DFT results

the aqueous oxidation of the Si-C bond of Si(OH)3-CH2SiH3 (a cluster model of SiC or SiCO) by HO2⁻ (3 further explicit waters, etchant at 1 mol/L, multistep oxidation) was studied in r2SCAN-D4/SMD//B3LYP-D4 (remark: this method missed its lab check), where its Gibbs free energy of the reactant complex relative to the separated reactants at 25 °C equals -16.8 kJ/mol, its Gibbs free energy change at 25 °C from the separated reactants to transition state 1 (Si-O bond-forming step) equals 26.6 kJ/mol, its Gibbs energy of the addition intermediate at 25 °C measured from the isolated reactants equals 17.6 kJ/mol, its Gibbs energy of the second transition state relative to the separated reactants (C-O forms, Si-C breaks, O-O breaks and H transfer, 25 °C) equals 58.1 kJ/mol and its Gibbs free energy change from the separated reactants to the product complex at 25 °C equals -313.3 kJ/mol.

the reaction SiH2(SiH3)-SiH3 + F⁻ (Si-Si cleavage, aqueous, Si cluster model) (no further explicit waters, etchant at 1 mol/L) was studied in ωB97M-V/SMD//B3LYP-D4 (remark: this method missed its lab check; with so few waters the separated reactants lie too high, so the etchant seems too reactive), where its Gibbs free energy of the reactant complex relative to the separated reactants at 25 °C equals 16.0 kJ/mol and its Gibbs free energy change from the separated reactants to the product complex at 25 °C equals 13.7 kJ/mol.